Computed values

Crystal	Case	Theory	Interatomic distance of the newly created B-O bond in the reaction product [Å]	Interatomic distance of the newly created H-O bond in the reaction product [Å]
α-cristobalite SiO2(101) with 4.9 Q3 silanols (single Si-OH) per nm²	reaction O-BCl2* + H2O → O-BCl(OH)* + HCl (co-reactant's ligand exchange; following O-H* + BCl3 → O-BCl2* + HCl; the grafted B is bonded to one O of the surface), in-plane supercell area 1.63 nm²	r²SCAN+rVV10	1.35	0.96